r²SCAN gives glide on (111) with slip vector 1/2[1-10] in HfN [Fm-3m] a modulus of the Burgers vector for this slip of 3.200 angstrom.
r²SCAN predicts that glide on (111) with slip vector 1/2[1-10] in GaSb [F-43m] (in the shuffle set, with 10×10²⁰ free electrons per cm³) has a modulus of the Burgers vector for this slip of 4.336 angstrom.
r²SCAN gives glide on (111) with slip vector 1/6[11-2] in BAs [F-43m] (in the glide set, under 3% compressive strain along the plane's normal, counting the work against that constant stress) a modulus of the Burgers vector for this slip of 1.953 angstrom.
r²SCAN predicts that glide on (111) with slip vector 1/6[11-2] in C [Fd-3m] (in the glide set, with 2×10²⁰ free electrons per cm³) has a modulus of the Burgers vector for this slip of 1.453 angstrom.